First-principles data

compound; space group; system; method; remark; surface energy σ [J/m²]
Sr2TiTaO6; I4/m; (001) surface; r2SCAN+D3; -; 1.57
(110) Ba4GaAl5MoO16 surface; I-4m2; -; DFT-PBEsol; may be polar; 1.09
(10-17) KLiLu2O4 surface; R3m; -; DFT-r2SCAN; -; 0.81
(100) ordered Bi2Se2.5S0.5 surface; P21/m; -; r2SCAN+rVV10; -; 0.25